1. Zn-substituted SiGe (F-43m, 3.12% Zn occupancy on the Ge site, 7.3×10²⁰ cm⁻³), ordered alloy phase, periodic dopants in the neutral charge state, undoped r2SCAN lattice vectors, spin-orbit effects omitted: LAK on r²SCAN geometries (remark: the same calculation in HSE06 missed its lab check; the band is ill-defined at some k-points; the mass is rough, as the band is strongly mixed) hole optical effective mass 0.386 mₑ, unscreened free-carrier plasma energy 2.29 eV
2. bulk BAs (F-43m) in which C substitutes for 3.12% of the As (N_C = 1.1×10²¹ cm⁻³), without spin-orbit coupling, periodic arrangement of neutral dopant atoms, undoped bulk r2SCAN cell dimensions: DFT-r2SCAN (remark: the same calculation in HSE06 missed its lab check) hole optical effective mass 0.352 mₑ, unscreened free-carrier plasma energy 2.11 eV